## a-HfSiO4, reaction Si-O + NH3 → Si-NH2 + H-O of one molecule with one Si-O bond, one typical scissile bond of 1.59 Å, first coordination shell of the attacked Si: 4 O, of the leaving O: 1 Si and 1 Hf subtending 157°
rev-vdW-DF2 on r2SCAN+rVV10 geometries results
remark: not checked against measurements; a learned potential made the glass; other bonds change too; the search is unsure in glasses with a metal
relative energy ΔE of the reactant complex (free gas + empty glass = 0): -1.50 eV

## ordered Mg0.25Zn0.75Se (space group P-43m), P_Se defect, alloy with ordered site occupancies
DD-RSH-CAM results
shortest P–Se separation, defect charge +5: 2.28 Å
distance of the P atom from the lattice site, charge +5: 2.16 Å
shortest P–Se separation, defect charge +3: 2.28 Å
distance of the P atom from the lattice site, charge +3: 1.61 Å
shortest P–Zn separation, defect charge +1: 2.36 Å
distance of the P atom from the lattice site, charge +1: 0.86 Å

## SiHCl3* → SiHCl2* + Cl* elementary reaction on Si-terminated IrSi ((011) facet, axes b < a < c) with an Ir precoverage of 19.1 per nm², simulation cell of 1.57 nm² in the surface plane
optB88-vdW//rev-vdW-DF2 results
remark: the same calculation in rev-vdW-DF2 missed its lab check on clean surfaces' barriers; the surface itself rearranges; it may split as it lands; the saddle is mainly another motion than the bond's breaking
barrier height from the adsorbed reactant to the transition state: 0.27 eV

## pristine GaN(10-10), surface N atom (bonded to 3 Ga, and to C of the adsorbate; 0.1 Å above the adsorbate-free surface's top heavy atom) beside reacted Pt(MeCp)Me3 (split into C8H13Pt (on Ga and N) and CH3 (on Ga)), at a coverage of 1.01/nm²
HSE06 ΔSCF on r2SCAN+rVV10 geometries results
remark: its lab check passed, but had no case like this; other products may be lower
N 1s BE (vs. E_vac of the adsorbate-free surface, one-point calibration to experiment): 403.07 eV
N 1s binding energy shift relative to the substrate peak: 1.29 eV

## BN (space group F-43m), C_N–V_N, charge +2, Cs symmetry, local vibrational mode: the only one, mainly a stretch of B-C
PBEsol at r2SCAN's lattice results
remark: may lie within the host's longitudinal optical band
ω_harm: 1368 cm⁻¹

## Sn on Ga's site with added F near the interface of amorphous Al2O3 on amorphous InGaZnO4, 0.6 Å into the amorphous InGaZnO4 from interface 1
DFT (r2SCAN) results
remark: one site in one model; the passivant doesn't stay bonded at the defect; its depth differs with its charge; not checked against measurements
energy of reaction for passivation, atoms referenced to F2 molecules, Fermi energy at midgap of a-InGaZnO4 (negative = exothermic): -2.70 eV
reaction energy of passivation by HF with release of 1/2 H2, Fermi level at midgap of amorphous InGaZnO4 (negative = exothermic): 0.12 eV

## pristine IrO2(110) surface, etch step *Ir + *OH + HF(g) → *Ir-F + H2O(g) (HF turning OH into H2O; once the site has reacted with 1 HF), lateral cell area of 1.20 nm²
RPBE//r2SCAN+rVV10 results
remark: not checked against measurements; a better way to the gas may need less; a structure isn't fully relaxed; its electronic state is in doubt; other bonds change too; the saddle covers only part of the step
effective barrier including desorption, defined as the largest rise from any state to a later state: 1.53 eV

## β-Si3N4(0001) with 6.0 NH2 and 6.0 NH per nm², etch step (*N)2(*NH)Si(NH2) + HCl(g) + H2O(g) → (*N)2(*NH)SiCl + H2O(g) + NH3(g) (HCl replacing NH2, with H2O as the proton's relay), 1.50 nm² cell
rev-vdW-DF2//r2SCAN+rVV10 results
remark: r2SCAN+rVV10 missed its lab check on barriers; a higher saddle may lie on the way; the saddle covers only a later part of the step
intrinsic barrier from the adsorbed state: 1.95 eV
saddle-point energy relative to the separated reactants: 0.30 eV